Calculated properties

Crystal  Symmetry  System  Theory  Remark  Result
TiAl3  I4/mmm  Sb migration by the vacancy mechanism, on Al's site, paired with a vacancy of Al  r²SCAN  -  Bader charge of Sb (at the transition state) -1.62 e; magnetic moment of Sb (at the transition state) 0 μB; relaxation volume (at the transition state) 4.6 Å³; shortest Sb-Al distance (at the transition state) 2.78 Å; shortest Sb-Ti distance (at the transition state) 2.82 Å
cubic ScAl₃  Pm3̄m  Sb substituting for Sc  r²SCAN  -  Bader charge of Sb -1.18 e; magnetic moment of Sb 0 μB; shortest Sb-Al distance 2.91 Å
hexagonal TaN  P6̄m2  Sb diffusing by the vacancy mechanism, substituting for N, as a complex with a vacant N site  r²SCAN  a structure wasn't relaxed in its final electronic state  Bader charge of Sb (in the lowest state) -0.80 e; magnetic moment of Sb (in the lowest state) 0 μB; relaxation volume (in the lowest state) 21.9 Å³; shortest Sb-Ta distance (in the lowest state) 2.44 Å; shortest Sb-N distance (in the lowest state) 3.00 Å
antimony interstitial in amorphous SiBCN with 8% hydrogen  -  charge state +2, averaged over the lowest-energy site in each cell  r²SCAN  the glass is a bond-switching model; the guest binds to a flaw of the glass in some cells; charge or spin leaves the guest in some cells  Bader charge of Sb 0.81 e; net spin moment 1 μB
Ta2C  P-3m1  Sb migration by the interstitial mechanism  r²SCAN  -  Bader charge of Sb (in the lowest state) -0.98 e; magnetic moment of Sb (in the lowest state) 0 μB; relaxation volume (in the lowest state) 26.7 Å³; shortest Sb-Ta distance (in the lowest state) 2.49 Å; shortest Sb-C distance (in the lowest state) 3.12 Å
orthorhombic IrSi  Pnma  Sb substituting for Si  r²SCAN  -  Bader charge of Sb 0.79 e; magnetic moment of Sb 0 μB; relaxation volume 9.3 Å³; shortest Sb-Ir distance 2.57 Å; shortest Sb-Si distance 2.84 Å
an extra Sb atom in amorphous sp²-bonded BN  -  charge +3, mean over cells' lowest sites  r²SCAN  the glass is a bond-switching model  Bader charge of Sb 1.70 e; net spin moment 0.0 μB
cubic Mo₃Si  Pm3̄n  Sb diffusing by the vacancy mechanism, substituting for Mo, as a complex with a vacant Mo site  r²SCAN  -  Bader charge of Sb (in the lowest state) -0.05 e; magnetic moment of Sb (in the lowest state) 0 μB; relaxation volume (in the lowest state) -0.1 Å³; shortest Sb-Mo distance (in the lowest state) 2.72 Å; shortest Sb-Si distance (in the lowest state) 2.74 Å